Computed values

RPBE predicts that an O vacancy near the interface of amorphous Al2O3 on amorphous In3GaZn2O8 (2.4 Å into the amorphous In3GaZn2O8 from interface 2, total charge 0, reaction: the O vacancy + H2 → 2 H on its cations) (remark: one path at one site in one model; not checked against measurements) has an initial-state energy relative to the isolated neutral site and gas-phase H₂ of 0.88 eV, an energy at the top of the minimum-energy path relative to the unreacted neutral site and isolated H₂ of 2.23 eV and an energy of the reaction-path end point relative to the neutral site and H₂ at infinite separation of 1.76 eV.

r²SCAN ΔSCF predicts that P on C's site next to a vacancy of C in 4H-SiC (P63mc) (4H polytype, charge -1, on the C site with 4 Si at 1.88 to 1.90 Å, atom: Si with 2 C at 2.23 to 2.29 Å, 1 P at 2.28 Å and 3 Si at 2.30 to 2.46 Å, 2.3 Å from the defect) (remark: such values missed their lab check; the frozen core may make Si's shifts 10 to 20% too large) has a silicon 2p core-electron binding energy minus its value at the same site in the defect-free lattice of -1.35 eV, a Si 2p core-level binding energy shift relative to the average over Si sites in the perfect crystal of -1.37 eV, an initial-state contribution to the Si 2p core-level shift relative to the same site in the perfect crystal of -0.82 eV and a final-state relaxation contribution to the Si 2p BE shift from the perfect-lattice value at the same site of -0.53 eV.

rev-vdW-DF2 gives Al(CH2CHCH2)I2 adsorbed on Al/Ni-terminated NiAl(110) (remark: this method missed its lab check on binding energies; a bond is so stretched that an adsorbate may be little more than its pieces; some starts fell apart, so it may be short-lived) an adsorption free energy in the harmonic approximation at 200 °C and 10 Pa of -0.87 eV, an adsorption free energy in the harmonic approximation at 300 °C and 10 Pa of -0.59 eV and an adsorption free energy in the harmonic approximation at 400 °C and 10 Pa of -0.30 eV.

ωB97X-D3(BJ) predicts that gaseous MoClBr2 (name: dibromochloromolybdenum) has a net Hirshfeld charge on the Mo atom of 0.50 e, a net Hirshfeld charge on the Cl atom of -0.18 e, a charge on each bromine atom by Hirshfeld partitioning of -0.16 e, a Hirshfeld spin population on the Mo atom of 2.70, a Hirshfeld spin population on the Cl atom of 0.10 and a Hirshfeld spin population on each Br atom of 0.10.

HSE06 at r²SCAN's lattice gives the Mn–H complex (Mn(Ga)–Hᵢ) in wurtzite GaN (charge +1, Cs symmetry, local vibrational mode: the 2nd highest of 4, a bend or wag of H across its bond to N) (remark: may lie within the host's longitudinal optical band) a wave number within the harmonic approximation of 782 cm⁻¹.

PBE0-D3(BJ) predicts that the gas-phase reaction PEt3 + HF → PEt2F + C2H6 (remark: not checked against measurements; the barrier from the reactants' complex may be much higher) has a single-step enthalpy barrier at 298 K from separated reactants of 238.2 kJ mol⁻¹ and an activation entropy ΔS‡ at 298 K and 1 bar, elementary step, referenced to the isolated reactants of -136 J/(mol K).

r²SCAN gives Al interstitial in a-Ru₃₇Ta₃₇N₂₆ (relaxed from the largest voids, site-averaged) (remark: not checked against measurements; a learned potential made the glass) a formation energy in the Al-rich limit (bulk Al reference) of 0.01 eV.

transition-state theory on optB88-vdW//r²SCAN+rVV10 predicts that the reaction O-[C6H15Si]* + HfCl4 → O-HfCl3* + [C6H15Si]Cl at a full inhibitor layer of butyl(dimethylamino)dimethylsilane (bound by SiMe2(nBu)(NMe2) + H* → SiC6H15* + C2H7N; 2.1 per nm²), less one molecule per cell, on amorphous SiO₂ film surface with an areal OH density of 4.1/nm² (1.45 nm² surface unit cell, gas-phase pressure of 10 Pa) (remark: not checked against measurements; one patch of a glass that a learned potential made; the slab has a lower form; with estimated vibrations) has a log10 of the site-normalised net rate (s⁻¹) at 150 °C, parallel reactions not considered of -6.9, a log10 of the site-normalised net rate (s⁻¹) at 250 °C, parallel reactions not considered of -5.7 and a log10 of the site-normalised net rate (s⁻¹) at 350 °C, parallel reactions not considered of -4.9.